Computed values

DFT (r2SCAN) run on BaRuSi [P4/nmm] finished: Ba 5d contribution to N(EF) in states per eV per Ba atom = 0.54, Ru 4d contribution to N(EF) in states per eV per Ru atom = 0.41, Si 3p contribution to N(EF) in states per eV per Si atom = 0.31
DFT (r2SCAN) run on MgFeB4 [#55] finished: Fe 3d contribution to N(EF) in states per eV per Fe atom = 0.061, B 2p contribution to N(EF) in states per eV per B atom = 0.006
DFT (r2SCAN) run on Sr2ZrIrO6 [#87] finished: Sr 4d contribution to N(EF) in states per eV per Sr atom = 0.041, Zr 4d contribution to N(EF) in states per eV per Zr atom = 0.038, Ir 5d contribution to N(EF) in states per eV per Ir atom = 1.93, O 2p contribution to N(EF) in states per eV per O atom = 0.20
DFT (r2SCAN) run on Ce6Mg23Si [#225] finished: Ce 5d contribution to N(EF) in states per eV per Ce atom = 1.33, Ce 4f contribution to N(EF) in states per eV per Ce atom = 0.40, Si 3p contribution to N(EF) in states per eV per Si atom = 0.14